Calculated properties

Ba2AgAuBi2 (P-6m2) was studied in HSE06, where its calculated band gap with SOC equals 0.08 eV. NdPt3B (P4mm) was studied in r²SCAN (remark: 4f levels left out), where its calculated band gap with SOC equals 0.00 eV. ZrCuAu2Zn2 (P-3m1) was studied in r²SCAN, where its calculated band gap with SOC equals 0.00 eV. Within r²SCAN, SrMgPt2Al (I-4m2) is found to have a calculated band gap with SOC of 0.00 eV. Within r²SCAN+rVV10, In2Bi (P6_3/mmc) is found to have a calculated band gap with SOC of 0.00 eV. Within r²SCAN+rVV10, Ba2SrIr (Cmcm) is found to have a calculated band gap with SOC of 0.00 eV. Within r²SCAN, Ti3Ir2CuGaAl2 (Amm2) is found to have a calculated band gap with SOC of 0.00 eV. BaSrSb2 (Cm) was studied in HSE06, where its calculated band gap with SOC equals 0.00 eV. Within r²SCAN, Ca3Y2Pt4 (P2_1/c) is found to have a calculated band gap with SOC of 0.00 eV. YSc2Au4Si4 (Immm) was studied in r²SCAN, where its calculated band gap with SOC equals 0.00 eV. Sc3Ir2Zn3 (P-62m) was studied in r²SCAN, where its calculated band gap with SOC equals 0.00 eV. Within HSE06, Ba2Mg2SnSi (P4mm) is found to have a calculated band gap with SOC of 0.00 eV. Within HSE06, Nb3SbTe3 (P6_3/m) is found to have a calculated band gap with SOC of 0.00 eV. Y4SiTe3 (Cmmm) was studied in r²SCAN+rVV10, where its calculated band gap with SOC equals 0.00 eV. Within r²SCAN, ThPt2Ge2 (P4/nmm) is found to have a calculated band gap with SOC of 0.00 eV. Within HSE06, Y4BiSb2As (P2/m) is found to have a calculated band gap with SOC of 0.00 eV.